Computed values

## cubic molybdenum monocarbide in Fm-3m, #225, at 3 GPa
RPBE results
volume: 10 Å³ per atom